With mBJ, we obtain for NaLaSe2 (P-3m1) a computed E_g (direct) of 3.007 eV.
Calculations on Cs2KTlCl6 (Fm-3m) with HSE06 yield a computed E_g (direct) of 3.779 eV.
With HSEsol, we obtain for NaGeP (R3m) a computed E_g (direct) of 2.127 eV.
With HSE06, we obtain for CdGa4P4Se (R3m) a computed E_g (direct) of 2.171 eV.